A (1 0 1)-oriented surface of strontium nitride (SrN2) (space group #139) (half a layer of Sr termination above N) was studied in r2SCAN, where its surface energy σ equals 1.08 J/m^2.
A neutral S vacancy in stibnite Sb2S3 (space group Pnma) (site 4c at 0.05 0.25 0.62, S-rich) was studied in r2SCAN+rVV10, where its E_f (unrelaxed) equals 2.06 eV and its change in net magnetic moment equals 0.0 Bohr magnetons.